First-principles data

r²SCAN run on Sc₂Co₂Si in C2/c, (100) slab, 12.7 Å thick film finished: D(E) averaged from about 0.2 eV below to about 0.2 eV above E_F = 0.878 states/eV per atom
rMS-RPBEl run on SrCuNiP2 in I-4m2, (100) surface, 8.0 Å film finished: vacuum work function = 3.26 eV
HSE06 run on NbCoNi₃Ag in R3m (remark: doubtful: it includes the strain energy of another functional's geometry) finished: enthalpy of formation = 0.15 eV per atom
PET-OMat-S (machine-learned potential) run on TiWNi₂Si₂ in P2₁/m finished: enthalpy of formation = -0.61 eV per atom